DFT results

Formula & Space group & Theory & Result \\
\hline
Mg2Pt5Ge & No. 55 & r²SCAN & absolute value of the nuclear quadrupole coupling constant of germanium 33.4 MHz; highest Ge NQR frequency 5.56 MHz \\
La8Al2Ge & C2/m & r²SCAN & absolute value of the nuclear quadrupole coupling constant of germanium 16.6 MHz; highest Ge NQR frequency 2.75 MHz \\
Cu4Zn3Al & I4/mmm & r²SCAN & absolute value of the nuclear quadrupole coupling constant of aluminum 0.239 MHz; highest Al NQR frequency 0.072 MHz \\
ScMgZn4 & No. 191 & r²SCAN & absolute value of the nuclear quadrupole coupling constant of magnesium 6.50 MHz; highest Mg NQR frequency 1.95 MHz; Vzz at the Zn nucleus 7.33 ×10²¹ V/m²; asymmetry parameter of the electric field gradient at Zn 0.00; absolute value of the nuclear quadrupole coupling constant of zinc 21.6 MHz; highest Zn NQR frequency 6.49 MHz \\
Sc4IrCu2Al & R-3m & r²SCAN & absolute value of the nuclear quadrupole coupling constant of aluminum 2.99 MHz; highest Al NQR frequency 0.898 MHz \\
HfIrPdZn & No. 119 & r²SCAN & absolute value of the nuclear quadrupole coupling constant of palladium 68.7 MHz; highest Pd NQR frequency 20.6 MHz; Vzz at the Zn nucleus -0.77 ×10²¹ V/m²; asymmetry parameter of the electric field gradient at Zn 0.00; absolute value of the nuclear quadrupole coupling constant of zinc 2.28 MHz; highest Zn NQR frequency 0.685 MHz \\
GdPaMn4Si4 & P4/mmm & r²SCAN & absolute value of the nuclear quadrupole coupling constant of manganese 14.0 MHz; highest Mn NQR frequency 3.93 MHz \\
NbMoNi14 & No. 123 & r²SCAN & absolute value of the nuclear quadrupole coupling constant of molybdenum 0.833 MHz; highest Mo NQR frequency 0.250 MHz \\